Calculated properties

## IrCu (Cmmm)
LDA results
density of states within about 0.2 eV of the Fermi energy: 1.020 states/eV per atom
mean magnitude of the group velocity on the Fermi surface: 4.104 10⁵ m/s

## In3NPAs (P3m1)
PBE results
density of states within about 0.2 eV of the Fermi energy: 0.119 states/eV per atom

## niobium carbide (Fm-3m), constrained to the VC lattice
LDA (VWN) results
density of states within about 0.2 eV of the Fermi energy: 0.294 states/eV per atom
mean magnitude of the group velocity on the Fermi surface: 9.409 10⁵ m/s

## PtPdSi2 (Pmn21)
r2SCAN results
density of states within about 0.2 eV of the Fermi energy: 0.237 states/eV per atom